| formula | space group | system | functional | result |
|---|---|---|---|---|
| Al7 As4 Sb3 | R3m, rhombohedral | -3% (0001) biaxial strain | MACE-MPA-0+D3(BJ) (machine-learned potential) | energy difference ΔE with respect to the unstrained lattice 19.22 meV/atom; half-trace of the in-plane stress tensor (compression negative) -4.180 GPa |
| C4 Pb1 Si3 | P3m1, trigonal | uniaxial strain ε = +1.5% along [11-20] | PBEsol | energy difference ΔE with respect to the unstrained lattice 2.802 meV/atom; σ (uniaxial, tension positive) 4.972 GPa |